## a-In-Ga-O (cation ratio In:Ga = 2:1), Ga atom (bonded to 4 O; 3.76 Å from the defect) at interstitial H (charge +1; as a hydroxyl; nearest metals Ga at 2.4 Å, In at 2.7 Å, Ga at 2.8 Å, Ga at 3.0 Å and In at 3.2 Å)
LAK on r2SCAN geometries results
remark: such values missed their lab check; a learned potential made the glass
⁷¹Ga quadrupolar coupling constant C_Q: 16.8 MHz

## low-density non-crystalline InGaZnO4 (mass density 5.24 g/cm³), Ga atom (neighbours O at 1.83, 1.83, 1.86 and 1.88 Å; nearest metal Ga at 2.97 Å; 3.51 Å from the defect) at interstitial H (charge +1; as a hydroxyl; nearest metals In at 2.6 Å, Zn at 2.6 Å, Ga at 2.7 Å, In at 2.8 Å and Zn at 2.8 Å)
LAK on r2SCAN geometries results
remark: such values missed their lab check; a learned potential made the glass
⁷¹Ga quadrupolar coupling constant C_Q: 7.0 MHz
electric field gradient asymmetry parameter: 0.58

## amorphous In-Ga-Zn oxide (In:Ga:Zn = 3:1:2), Ga atom (bonded to 4 O; 3.85 Å from the defect) at an O vacancy holding one H (charge +1; as H on metal; the missing O was bonded to 3 In; nearest metals In at 2.1 Å, In at 2.2 Å, In at 2.6 Å, Zn at 3.3 Å and Zn at 3.5 Å)
r2SCAN results
remark: such values missed their lab check; a learned potential made the glass
⁷¹Ga quadrupolar coupling constant C_Q: -8.8 MHz
electric field gradient asymmetry parameter: 0.85

## amorphous oxide with a metal composition of In:Ga:Zn = 1:3:2, Ga atom (bonded to 3 O and 1 H; to 4 O without the defect; 1.71 Å from the defect) at an O vacancy holding one H (charge +1; as H on metal; the missing O was bonded to 3 Ga; nearest metals Ga at 1.7 Å, Ga at 1.9 Å, Ga at 2.0 Å, Zn at 3.5 Å and Zn at 3.5 Å)
HSE06 on r2SCAN geometries results
remark: such values missed their lab check; a learned potential made the glass
⁷¹Ga quadrupolar coupling constant C_Q: 35.2 MHz